Computed values

PBE0-D3(BJ)//ωB97X-D3(BJ) run on the gas-phase protolysis MoCl4 + HCOOH → Mo(HCOO)Cl3 + HCl (remark: the same calculation in ωB97M-V missed its lab check on activation energies) finished: activation enthalpy at 298 K (from separated reactants, triplet path) = 24.3 kJ/mol
ωB97M-V//PBE0-D3(BJ) run on the gas-phase reaction V(NEtMe)4 + NH3 → V(NH2)(NEtMe)3 + HNEtMe (remark: not checked against measurements; the barrier from the reactants' complex may be much higher) finished: activation enthalpy at 298 K (one step, from separated reactants) = 65.5 kJ/mol, Gibbs energy of activation at 298 K and 1 bar (one step, from separated reactants) = 122 kJ/mol, Gibbs energy of activation at 500 K and 1 bar (one step, from separated reactants) = 158 kJ/mol, Gibbs energy of activation at 700 K and 1 bar (one step, from separated reactants) = 192 kJ/mol
PW6B95-D3(BJ)//ωB97X-D3(BJ) run on the gas-phase silylation NbF5 + SiHCl3 → Nb(SiCl3)F4 + HF (remark: not checked against measurements) finished: activation enthalpy at 298 K (from separated reactants, singlet path) = 159.2 kJ/mol
ωB97M-V//PBE0-D3(BJ) run on gas-phase reaction Nb(OMe)5 + NH3 → Nb(NH2)(OMe)4 + MeOH (remark: not checked against measurements; the saddle lies below the separated products; the barrier from the reactants' complex may be much higher) finished: activation enthalpy at 298 K (one step, from separated reactants) = 12.4 kJ/mol, Gibbs energy of activation at 298 K and 1 bar (one step, from separated reactants) = 62 kJ/mol, Gibbs energy of activation at 500 K and 1 bar (one step, from separated reactants) = 96 kJ/mol, Gibbs energy of activation at 700 K and 1 bar (one step, from separated reactants) = 129 kJ/mol
ωB97M-V//ωB97X-D3(BJ) run on the gas-phase ligand exchange NbF5 + Si2H6 → NbHF4 + SiH3SiH2F (remark: not checked against measurements) finished: activation enthalpy at 298 K (from separated reactants, singlet path) = 70.1 kJ/mol
ωB97M-V//ωB97X-D3(BJ) run on gas-phase oxidative addition Pt(CH3)2(cod) + HI → PtH(CH3)2(cod)I, cod: 1,5-cyclooctadiene (remark: this method missed its lab check on activation energies) finished: activation enthalpy at 298 K (from separated reactants, singlet path) = 47.1 kJ/mol
r2SCAN-D4//PBE0-D3(BJ) run on the gas-phase reaction Zn(OiPr)2 → ZnH(OiPr) + Me2CO (remark: not checked against measurements) finished: activation enthalpy at 298 K (one step) = 122.4 kJ/mol
r2SCAN-D4//PBE0-D3(BJ) run on the gas-phase reaction AlCl2(OMe) → AlHCl2 + HCHO (remark: not checked against measurements; the saddle lies below the separated products) finished: activation enthalpy at 298 K (one step) = 173.8 kJ/mol
optB88-vdW//PBE0-D3(BJ) run on gas-phase reaction Al(CH2CHCH2)(C2H5)2 → AlH(CH2CHCH2)(C2H5) + C2H4 (remark: the same calculation in ωB97M-V missed its lab check on main-group barriers; a bond opens before this saddle, over an unknown barrier) finished: activation enthalpy at 298 K (one step) = 114.5 kJ/mol
CCSD(T)//PBE0-D3(BJ) run on gas-phase reaction SiH3(NEt2) + NH3 → SiH3(NH2) + HNEt2 (remark: not checked against measurements; the barrier from the reactants' complex may be much higher) finished: activation enthalpy at 298 K (one step, from separated reactants) = 108.7 kJ/mol
PBE0-D3(BJ) run on gas-phase reaction BH2(NEt2) → BH2(NHEt) + C2H4 (remark: not checked against measurements) finished: activation enthalpy at 298 K (one step) = 352.7 kJ/mol, activation entropy at 298 K and 1 bar (one step) = 16 J/(mol K)
CCSD(T)//PBE0-D3(BJ) run on gas-phase reaction BH2(NEtMe) → BH3 + MeN=CHMe (remark: not checked against measurements; the saddle lies below the separated products) finished: activation enthalpy at 298 K (one step) = 212.2 kJ/mol
ωB97M-V//PBE0-D3(BJ) run on gas-phase reaction PH3 + NH3 → PH2(NH2) + H2 (remark: not checked against measurements; the barrier from the reactants' complex may be much higher) finished: activation enthalpy at 298 K (one step, from separated reactants) = 258.9 kJ/mol, Gibbs energy of activation at 298 K and 1 bar (one step, from separated reactants) = 299 kJ/mol, Gibbs energy of activation at 500 K and 1 bar (one step, from separated reactants) = 327 kJ/mol, Gibbs energy of activation at 700 K and 1 bar (one step, from separated reactants) = 354 kJ/mol
r2SCAN-D4//PBE0-D3(BJ) run on gas-phase reaction La(tBu)3 → LaH(tBu)2 + Me2C=CH2 (remark: not checked against measurements; the saddle lies below the separated products) finished: activation enthalpy at 298 K (one step) = 46.5 kJ/mol
ωB97M-V//PBE0-D3(BJ) run on gas-phase reaction AlH2F → AlH + HF (remark: this method missed its lab check on main-group barriers) finished: activation enthalpy at 298 K (one step) = 327.0 kJ/mol
ωB97M-V//PBE0-D3(BJ) run on gas-phase reaction NH2CH2CH2NH2 → CH2CHNH2 + NH3 (remark: this method missed its lab check on main-group barriers) finished: activation enthalpy at 298 K (one step) = 297.0 kJ/mol